At the HSE06 level, interstitial Fe in rutile SnO2 (P42/mnm) (remark: this charge state isn't settled) shows a shortest Fe–O bond length, q = +3 of 1.88 Å and a shortest Fe–O bond length, q = +2 of 1.91 Å.